Simulation summary

Within r2SCAN on r2SCAN+rVV10 geometries, intact adsorbed PH3 on fluorine-terminated m-HfO$_2$(001) with a bridging F density of 7.6 nm⁻² (adsorbate coverage of 0.95 per nm²) (remark: one of several forms of this termination; the surface is metastable, as it has a lower form) is found to have a vacuum level (VL) shift due to the adsorbate, referenced to the adsorbate-free surface of -0.73 eV. Within r2SCAN on r2SCAN+rVV10 geometries, intact adsorbed TaF5 on pristine α-Al$_2$O$_3$(0001) (adsorbate coverage of 0.73 per nm²) is found to have a vacuum level (VL) shift due to the adsorbate, referenced to the adsorbate-free surface of 0.74 eV.